{"compound": "melt-quenched amorphous InGaZnO4 (quench rate 270 K/ps)", "system": "Ga atom (bonded to 5 O; 2.28 Å from the defect) at interstitial H (charge -1; as a hydroxyl; nearest metals Ga at 2.3 Å, Ga at 2.3 Å, Zn at 2.4 Å, Zn at 2.5 Å and In at 3.2 Å)", "method": "LAK on r2SCAN geometries", "remark": "such values missed their lab check; a learned potential made the glass; metals trap two of the electrons, and in HSE06 such forms are almost never as stable as charge +1; includes a lasting rearrangement of the glass", "⁷¹Ga QCC (C_Q) [MHz]": -13.6}